{"formula": "ScSr2O3F", "sg": "P4/nmm, No. 129", "case": "free carriers (electrons)", "xc": "HSE06 with spin–orbit coupling", "Seebeck coefficient at 600 K and a carrier concentration of 1e+18 cm⁻³ [μV/K]": -486, "Seebeck coefficient at 600 K and a carrier concentration of 1e+19 cm⁻³ [μV/K]": -291, "Seebeck coefficient at 600 K and a carrier concentration of 1e+20 cm⁻³ [μV/K]": -119}
{"formula": "triclinic Ca5As3O12F apatite", "case": "hole transport", "xc": "HSE06 with spin–orbit coupling", "remark": "The holes are so heavy that they may hop rather than move in bands, which the calculation assumes", "Seebeck coefficient at 600 K and a carrier concentration of 1e+18 cm⁻³ [μV/K]": 837, "Seebeck coefficient at 600 K and a carrier concentration of 1e+19 cm⁻³ [μV/K]": 639, "Seebeck coefficient at 600 K and a carrier concentration of 1e+20 cm⁻³ [μV/K]": 441, "Seebeck coefficient at 600 K and a carrier concentration of 1e+21 cm⁻³ [μV/K]": 244}
{"formula": "copper gallium chloride (CuGaCl4)", "sg": "P-42c, No. 112", "case": "free carriers (electrons)", "xc": "r2SCAN with spin–orbit coupling", "Seebeck coefficient at 600 K and a carrier concentration of 1e+18 cm⁻³ [μV/K]": -499, "Seebeck coefficient at 600 K and a carrier concentration of 1e+19 cm⁻³ [μV/K]": -303, "Seebeck coefficient at 600 K and a carrier concentration of 1e+20 cm⁻³ [μV/K]": -129}
{"formula": "thorium iron phosphide (ThFe4P12)", "sg": "Im-3, No. 204", "case": "free carriers (electrons)", "xc": "r2SCAN with spin–orbit coupling", "remark": "The undoped crystal's own electrons and holes change the coefficient by 10 μV/K or more up to 10¹⁸ per cm³ at 600 K and up to 10¹⁹ at 900 K, and the second set's often at heavier doping and lower temperature too. Those values, of which some even have their sign reversed, hang on the gap, and on giving electrons and holes the same relaxation time. r2SCAN usually makes a gap too narrow. HSE06 gives these bands a gap of 1.05 eV", "Seebeck coefficient at 600 K and a carrier concentration of 1e+18 cm⁻³ [μV/K]": -750, "Seebeck coefficient at 600 K and a carrier concentration of 1e+19 cm⁻³ [μV/K]": -574, "Seebeck coefficient at 600 K and a carrier concentration of 1e+20 cm⁻³ [μV/K]": -376, "Seebeck coefficient at 600 K and a carrier concentration of 1e+21 cm⁻³ [μV/K]": -183}